Calculated properties

With GGA-PBEsol, we obtain for interstitial S at the 1/2⟨111⟩ 71° mixed dislocation in W in Im-3m (Burgers vector b = 1/2⟨111⟩, ξ = ⟨111⟩, glide on (110), linear defect density of 1 per 8.2 Å) a distance from S to its nearest atom (at the core) of 2.26 Å, a Löwdin charge of S (at the core) of 0.18 e, a distance of its best site from the core's centre of 1.6 Å and an excess Voronoi volume of its best site in the clean core of 7.0 %.

With HSE, we obtain for hydrogen interstitial close to the amorphous SiO2/amorphous InGaZnO4 interface (site in a-SiO2 at 6.0 Å from interface no. 2, bound to 1 O in the +1 state and to 1 Si in the -1 state) (remark: one site in one model) a net spin moment (charge state 0) of 1 μB, an intrinsic atomic orbital (IAO) charge of the H atom (charge state 0) of 0.01 e and a largest Hirshfeld spin of one atom, on H (charge state 0) of 0.82 μB.

With optB88-vdW//rev-vdW-DF2, we obtain for TaF5 in C2/m (remark: not checked against measurements; has imaginary modes) an energy of formation of -3.38 eV/atom. Measurements on it find a formation enthalpy of -1904 kJ/mol (monoclinic).

Calculations on the reaction O-H* + Mo(NtBu)2(NMe2)2 → O-Mo(NtBu)2(NMe2)* + HNMe2 (Mo(NtBu)2(NMe2)2 = bis(tert-butylimido)bis(dimethylamido)molybdenum) on β-Si3N4(0001) with 6.0 OH/nm² and 6.0 NH/nm² (surface cell area 1.50 nm², p = 10 Pa) with transition-state theory on optB88-vdW//r²SCAN+rVV10 (remark: r2SCAN+rVV10 missed its lab check on sticking probabilities; a lower path may exist; the saddle may be that of another motion; the slab has a lower form) yield a Arrhenius activation energy of the reaction from the adsorbed state (250 °C) of 0.08 eV, a log10 of the rate constant of the reaction from the adsorbed state in s⁻¹ (250 °C) of 11.0, a log10 of the reverse rate constant in s⁻¹ (250 °C) of 9.5 and a log10 of the reaction probability per collision (250 °C) of 0.0.

Calculations on a shorted capacitor of tetragonal (P4mm) BaTiO3 (001) between RuO2-ended SrRuO3(001) electrodes (17 cation planes thick, ending in BaO, cubic perovskite SrRuO3 strained to fit the film, abrupt single-domain model, with Sr in place of all the outermost cations at its top interface, polarized toward the top interface, at the interface that the polarization points toward) with r²SCAN+rVV10 (remark: not checked against measurements) yield a distance from the film's outermost cations to the electrode's first plane of 1.89 Å, a buckling of the electrode's first plane of 0.04 Å, a Bader charge of the nearer half of the electrode of -2.01 e/nm², a mean Bader charge of the film's outermost O of -1.18 e and a greatest height of the film's O beyond its outermost cations of -0.07 Å.

With r²SCAN, we obtain for Mo in Im-3m (biaxial tension, εxx = εyy, σzz = 0, z ⊥ (100)) a biaxial modulus (at small strain) of 541 GPa.

Calculations on [Hf(OH)6]²⁻(aq) + C4H6O6(aq) ⇌ [Hf(C4H3O6)(OH)3(H2O)]²⁻(aq) + 2 H2O (ligand, in any protonation state: L-tartrate) with LC-ωPBE-D3(BJ)/SMD//B3LYP-D4 with no outer waters (remark: not checked against measurements, and ωB97M-V/SMD's mean absolute error on binding constants is 8.1 log units) yield a log10 of the equilibrium constant at 25 °C of 23.6.

Calculations on the gas-phase reaction InMe2(O2CH) → InHMe2 + CO2 with PBE0-D3(BJ) (remark: not checked against measurements) yield a reaction enthalpy at 298 K of 112.3 kJ/mol and a reaction entropy at 298 K and 1 bar of 146 J/(mol K).

Calculations on ion-pair production in the gas phase (e + AlFBr → AlF⁺ + Br⁻ + e) with ωB97M-V//ωB97X-D3(BJ) (remark: not checked against measurements) yield a thermochemical threshold energy at 0 K of 8.51 eV.

With harmonic transition-state theory on optB88-vdW//rev-vdW-DF2, we obtain for the reaction CH3CH(CH3)N* → CH3C(CH3)N* + H* on Cu(111) (remark: the same calculation in rev-vdW-DF2 missed its lab check on barriers) a log10 of the forward rate constant in s⁻¹ (200 °C) of 3.7, a log10 of the forward rate constant in s⁻¹ (300 °C) of 5.4, a log10 of the forward rate constant in s⁻¹ (400 °C) of 6.6 and a log10 of the backward rate constant in s⁻¹ (300 °C, per site at unit coverages) of 3.0.

With optB88-vdW//r²SCAN+rVV10, we obtain for MoCl5 adsorbed on a full inhibitor layer of acetylacetone (enol) (bound by Hacac → C5H7O2* + ½ H2; 2.7 per nm²), less one molecule per cell, on bare Co(0001) slab (cell footprint 1.47 nm²) (remark: not checked against measurements; the inhibitors move aside, over an unknown barrier) a molecular adsorption energy (negative if bound) of -4.32 eV.

With r²SCAN, we obtain for an O atom (bonded to 1 In and 3 Zn; 3.28 Å from the defect) at an O vacancy (charge 0; the missing O was bonded to 1 In, 1 Ga and 1 Zn; nearest metals In at 1.6 Å, Ga at 1.7 Å, Zn at 1.8 Å, In at 3.7 Å and Zn at 4.0 Å) in InGaZnO4 in a low-density amorphous state at 4.75 g/cm³ (remark: such values missed their lab check; a learned potential made the glass) a quadrupole coupling C_Q of ¹⁷O of 1.80 MHz and a field-gradient asymmetry η of 0.66.

Calculations on the reaction CH3C(C)CH* → CH3CC* + CH* on Si-terminated Mo3Si(110) with RPBE//rev-vdW-DF2 (remark: not checked against measurements) yield a reaction energy (each species adsorbed separately) of 1.07 eV.

Calculations on gaseous SiF(NCO)⁺ (doublet, cation of: fluoro(isocyanato)silicon) with ωB97X-D3(BJ) yield a zero-point energy of 0.460 eV, a lowest harmonic wavenumber of 95 cm-1 and a highest harmonic wavenumber of 2413 cm-1.

Calculations on the second transition state in the aqueous cleavage of the Sn-O bond of Sn(CH3)(OH)2-OSn(OH)2CH3 (a cluster model of a tin-oxo resist) by HCl (3 further explicit waters, etchant at 1 mol/L, its parts already together, a path on which the metal first binds the new group; at this point: Sn-O breaks) with B3LYP-D4/C-PCM (remark: the vibrations don't confirm a saddle) yield a Sn-O distance (bond to the leaving group) of 3.254 Å and a magnitude of the imaginary frequency of 24 cm-1.

With ωB97M-V//ωB97X-D3(BJ), we obtain for the gas-phase dissociative electron attachment e⁻ + MeOH → CH2OH⁻ + H (parent molecule: methanol) (remark: not checked against measurements) a thermochemical threshold energy at 0 K of 4.26 eV.